compound & symmetry & functional & result \\
\hline
KBaAmWO6 & F-43m & r2SCAN meta-GGA & mean Bader effective charge Q$_{B}$ of K 0.85 e; mean Bader effective charge Q$_{B}$ of Ba 1.61 e; mean Bader effective charge Q$_{B}$ of Am 2.10 e; mean Bader effective charge Q$_{B}$ of W 3.13 e; mean Bader effective charge Q$_{B}$ of O -1.28 e \\
Al$_{4}$Pd$_{3}$MgY$_{2}$ & P$\bar{4}$m2 & r2SCAN meta-GGA & mean Bader effective charge Q$_{B}$ of Y 1.71 e; mean Bader effective charge Q$_{B}$ of Mg 1.49 e; mean Bader effective charge Q$_{B}$ of Pd -2.75 e; mean Bader effective charge Q$_{B}$ of Al 0.83 e \\
ZnPdLa$_{4}$ & F$\bar{4}$3m & r2SCAN meta-GGA & mean Bader effective charge Q$_{B}$ of La 0.74 e; mean Bader effective charge Q$_{B}$ of Pd -1.85 e; mean Bader effective charge Q$_{B}$ of Zn -1.11 e \\
HfTiIrCu & F-43m & r2SCAN meta-GGA & mean Bader effective charge Q$_{B}$ of Hf 1.65 e; mean Bader effective charge Q$_{B}$ of Ti 1.44 e; mean Bader effective charge Q$_{B}$ of Ir -2.40 e; mean Bader effective charge Q$_{B}$ of Cu -0.69 e \\
Ti10Ge7 & P-31m & r2SCAN meta-GGA & mean Bader effective charge Q$_{B}$ of Ti 1.17 e; mean Bader effective charge Q$_{B}$ of Ge -1.67 e \\
Pd$_{3}$La$_{2}$Ca$_{2}$ & R$\bar{3}$m & r2SCAN meta-GGA & mean Bader effective charge Q$_{B}$ of Ca 1.26 e; mean Bader effective charge Q$_{B}$ of La 1.32 e; mean Bader effective charge Q$_{B}$ of Pd -1.72 e \\
Sn$_{2}$Ag$_{2}$ScLa & P3m1 & r2SCAN meta-GGA & mean Bader effective charge Q$_{B}$ of La 1.47 e; mean Bader effective charge Q$_{B}$ of Sc 1.55 e; mean Bader effective charge Q$_{B}$ of Ag -0.75 e; mean Bader effective charge Q$_{B}$ of Sn -0.76 e \\
Ca2BiS & R-3m & r2SCAN+rVV10 & mean Bader effective charge Q$_{B}$ of Ca 1.44 e; mean Bader effective charge Q$_{B}$ of Bi -1.33 e; mean Bader effective charge Q$_{B}$ of S -1.56 e \\
Ca$_{8}$Sb$_{5}$S & I$\bar{4}$ & r2SCAN+rVV10 & mean Bader effective charge Q$_{B}$ of Ca 1.39 e; mean Bader effective charge Q$_{B}$ of Sb -1.91 e; mean Bader effective charge Q$_{B}$ of S -1.59 e \\
Zn$_{3}$Ag$_{2}$Ba & C2/m & r2SCAN meta-GGA & mean Bader effective charge Q$_{B}$ of Ba 1.25 e; mean Bader effective charge Q$_{B}$ of Ag -0.63 e; mean Bader effective charge Q$_{B}$ of Zn 0.00 e \\
Ga$_{2}$Pt$_{9}$Hf & P4/mmm & r2SCAN meta-GGA & mean Bader effective charge Q$_{B}$ of Hf 2.00 e; mean Bader effective charge Q$_{B}$ of Pt -0.44 e; mean Bader effective charge Q$_{B}$ of Ga 0.97 e \\
Ti2Ni2Cu2GaAl & P-4m2 & r2SCAN meta-GGA & mean Bader effective charge Q$_{B}$ of Ti 1.38 e; mean Bader effective charge Q$_{B}$ of Ni -1.23 e; mean Bader effective charge Q$_{B}$ of Cu -0.84 e; mean Bader effective charge Q$_{B}$ of Ga -0.09 e; mean Bader effective charge Q$_{B}$ of Al 1.48 e \\
UAcCe$_{2}$O$_{8}$ & Pmmm & r2SCAN+U & mean Bader effective charge Q$_{B}$ of Ce 2.42 e; mean Bader effective charge Q$_{B}$ of Ac 2.28 e; mean Bader effective charge Q$_{B}$ of U 2.87 e; mean Bader effective charge Q$_{B}$ of O -1.25 e \\
In$_{2}$Zr$_{5}$Sc & Pbam & r2SCAN meta-GGA & mean Bader effective charge Q$_{B}$ of Sc 1.19 e; mean Bader effective charge Q$_{B}$ of Zr 0.40 e; mean Bader effective charge Q$_{B}$ of In -1.59 e \\
Hf$_{2}$BBi & R$\bar{3}$m & r2SCAN meta-GGA & mean Bader effective charge Q$_{B}$ of Hf 1.58 e; mean Bader effective charge Q$_{B}$ of B -2.24 e; mean Bader effective charge Q$_{B}$ of Bi -0.91 e \\
GdAsO$_{3}$ & P2$_{1}$/c & r2SCAN meta-GGA & mean Bader effective charge Q$_{B}$ of Gd 2.23 e; mean Bader effective charge Q$_{B}$ of As 1.72 e; mean Bader effective charge Q$_{B}$ of O -1.32 e \\
Pt$_{3}$Hf$_{2}$Mg & Imma & r2SCAN meta-GGA & mean Bader effective charge Q$_{B}$ of Mg 1.61 e; mean Bader effective charge Q$_{B}$ of Hf 1.89 e; mean Bader effective charge Q$_{B}$ of Pt -1.80 e \\
C$_{11}$H$_{8}$Br$_{2}$N$_{4}$ & Cc & r2SCAN+rVV10 & mean Bader effective charge Q$_{B}$ of C 0.36 e; mean Bader effective charge Q$_{B}$ of H 0.18 e; mean Bader effective charge Q$_{B}$ of N -1.30 e; mean Bader effective charge Q$_{B}$ of Br -0.10 e \\
ZnCa$_{4}$O$_{5}$ & I4 & r2SCAN meta-GGA & mean Bader effective charge Q$_{B}$ of Ca 1.53 e; mean Bader effective charge Q$_{B}$ of Zn 1.23 e; mean Bader effective charge Q$_{B}$ of O -1.47 e \\
Al$_{3}$Cu$_{2}$NiZr$_{2}$Y & Amm2 & r2SCAN meta-GGA & mean Bader effective charge Q$_{B}$ of Y 1.59 e; mean Bader effective charge Q$_{B}$ of Zr 1.42 e; mean Bader effective charge Q$_{B}$ of Ni -2.78 e; mean Bader effective charge Q$_{B}$ of Cu -1.96 e; mean Bader effective charge Q$_{B}$ of Al 0.76 e \\
Bi$_{2}$Cu$_{2}$Ba & P4/nmm & r2SCAN+rVV10 & mean Bader effective charge Q$_{B}$ of Ba 1.26 e; mean Bader effective charge Q$_{B}$ of Cu -0.14 e; mean Bader effective charge Q$_{B}$ of Bi -0.48 e \\
InZn$_{3}$Zr$_{2}$ & Fmmm & r2SCAN meta-GGA & mean Bader effective charge Q$_{B}$ of Zr 1.28 e; mean Bader effective charge Q$_{B}$ of Zn -0.58 e; mean Bader effective charge Q$_{B}$ of In -0.81 e \\
Al$_{4}$Cu$_{4}$La$_{3}$ & I$\bar{4}$3m & r2SCAN meta-GGA & mean Bader effective charge Q$_{B}$ of La 1.33 e; mean Bader effective charge Q$_{B}$ of Cu -1.95 e; mean Bader effective charge Q$_{B}$ of Al 0.96 e \\
Mg11Rh4In9 & Cmmm & r2SCAN meta-GGA & mean Bader effective charge Q$_{B}$ of Mg 1.53 e; mean Bader effective charge Q$_{B}$ of Rh -1.99 e; mean Bader effective charge Q$_{B}$ of In -0.98 e \\